Calculated properties

the reaction RhCl(CO)2* → Rh(CO)2* + Cl* on Rh(111) precovered with 4.0 NH per nm², 1.01 nm² cell; rev-vdW-DF2; Rh-Cl distance in the transition state (breaking bond): 3.31 Å; magnitude of the transition state's imaginary frequency (rigid slab): 93 cm-1; net Bader charge on the adsorbate in the transition state: -0.60 e; zero-point correction to the forward barrier: -0.01 eV
reaction RhCl* + H* → Rh* + HCl* on Si-terminated MnP-type RhSi(011) (axes b < a < c); rev-vdW-DF2; Rh-Cl distance in the transition state (breaking bond): 4.25 Å; Cl-H distance in the transition state (forming bond): 1.32 Å; magnitude of the transition state's imaginary frequency (rigid slab): 46 cm-1; net Bader charge on the adsorbate in the transition state: -0.68 e; zero-point correction to the forward barrier: -0.04 eV